Computed values

compound & space group & system & method & remark & result \\
\hline
bare Mo(110) & - & surface Mo atom (bonded to 10 Mo, and to O and Si of the adsorbate; 0.2 Å above the adsorbate-free surface's top heavy atom) beside reacted Si(nPr)(OMe)3 (split into C5H13O2Si (on Mo) and CH3O (on Mo)), coverage 0.65 per nm² & r²SCAN on r²SCAN+rVV10 geometries & other products may be lower & ground-state QTAIM charge of Mo 0.28 e; final-state Bader charge of Mo, including the core-hole charge -0.17 e \\
Ti$_{2}$CN & I4$_{1}$/amd, no. 141 & $\mathrm{Mo_{Ti}}$ defect, an ordered alloy & DFT (r2SCAN) & - & q$_{Bader}$(Mo) 1.54 e; atomic magnetic moment of molybdenum 0.0 μ_B; relaxation volume 0.8 Å3; d$_{min}$(Mo-C) 2.07 Å; d$_{min}$(Mo-N) 2.17 Å \\
Mo_i in amorphous TiSi & - & relaxed from the largest voids, mean over sites & DFT (r2SCAN) & a learned potential made the glass & Bader charge of Mo at rest -0.25 e; Bader volume of Mo at rest 17.0 Å3; magnetic moment of Mo at rest 0.0 μ_B; d$_{NN}$ of Mo at its relaxed site 2.39 Å \\
Mo_i in amorphous Si$_{4}$O$_{5}$N$_{2}$ & - & charge +1, mean over cells & DFT (r2SCAN) & a learned potential made the glass; a saddle is unconfirmed & Bader net charge q$_{B}$ of Mo at the top of the migration barrier 1.00 e; total magnetisation at the diffusion saddle point 3 μ_B; minimum Mo–neighbour separation at the saddle point of the migration path 2.19 Å; host strain energy at the saddle point of the hop 1.83 eV \\
Mo(110)–monoclinic HfO$_{2}$(010)–Mo(110) junction with O added at an areal density of 5.6 nm⁻² & - & Mo atom (bonded to 10 Mo at 2.57 to 3.19 Å and 1 Hf at 3.52 Å; in the electrode's outer plane) in a stack & DFT (r2SCAN) & one small model of the interface & ground-state QTAIM charge of Mo 0.01 e \\
one additional Mo atom in an H-free amorphous SiOC network with 9% C & - & charge +2, mean over cells' lowest sites & DFT (r2SCAN) & the glass is a bond-switching model & net atomic charge of Mo from Bader analysis 1.51 e; total magnetization 4 μ_B \\
an extra Mo atom in amorphous TaN & - & relaxed from the largest voids, mean over sites & DFT (r2SCAN) & a learned potential made the glass & Bader charge of Mo at rest 0.60 e; Bader volume of Mo at rest 15.0 Å3; magnetic moment of Mo at rest 0.0 μ_B; d$_{NN}$ of Mo at its relaxed site 2.05 Å \\
amorphous InGaZnO4 with 6.9 OH per nm² & - & Mo atom (in ClMoO2; bonded to 2 O and Cl, and to O of the surface) of reacted MoO2Cl2 (split into ClMoO2 (on O) and Cl (on Ga)), coverage 0.86 per nm² & r²SCAN on r²SCAN+rVV10 geometries & one small patch, and a learned potential made the glass; the surface is metastable, as it has a lower form; other products may be lower & ground-state QTAIM charge of Mo 2.56 e \\